Calculated properties

diamond cubic Si [Fd-3m], interstitial Co, charge 0, spin 1/2, about D3d symmetry, nucleus: Si with 4 Si at 2.35 to 2.36 Å, 3.55 Å from the atom with the most spin, mean of 6 alike | HSE (remark: not HSE06's ground state; the isotropic part lacks core polarization) | smallest-magnitude principal value of the ²⁹Si hyperfine tensor: -1.07 MHz | ²⁹Si hyperfine parameter A$_{2}$ (principal values ordered by magnitude): -1.15 MHz | largest-magnitude principal component of A(²⁹Si): -2.95 MHz